Task: estimate the r²SCAN result for Au₄Sc(231) surface (I4/m, no. 87).
Answer: surface energy σ 1.25 J m-2

Task: estimate the r²SCAN result for the (001) surface of Sc2Au3 (I4/mmm).
Answer: surface energy σ 1.41 J m-2

Q: What does r²SCAN give for AgBa₂O₂Cl(0001) surface (R3̄m, no. 166)?
A: The surface energy σ is 0.49 J m-2.

Q: What does r²SCAN+rVV10 give for Ir₂SrGe₂(001) surface (I4/mmm, no. 139) (alternative termination)?
A: The surface energy σ is 1.23 J m-2.

Q: What does r²SCAN+rVV10 give for AlHfAu₂(211) surface (Fm3̄m, no. 225)?
A: The surface energy σ is 1.62 J m-2.

Task: estimate the r²SCAN result for the (011) surface of Zr2Ir2Cd (Immm).
Answer: surface energy σ 1.66 J m-2

Q: What does r²SCAN+rVV10 give for tetragonal Mo₂B(001) surface?
A: The surface energy σ is 3.40 J m-2.

Task: estimate the r²SCAN+rVV10 result for AlSrSiH(011̄2) surface (P3m1, no. 156) (remark: may be polar).
Answer: surface energy σ 1.10 J m-2